bare (111)-oriented iridium surface, surface Ir atom (bonded to 9 Ir, and to Cl and Hf of the adsorbate; 0.1 Å above the adsorbate-free surface's top heavy atom) beside intact adsorbed HfCl4, 0.98 nm⁻² coverage by r2SCAN on r2SCAN+rVV10 geometries => Bader charge of Ir (ground state) -0.03 e, Bader charge of Ir (with the core hole, counting its charge) -0.17 e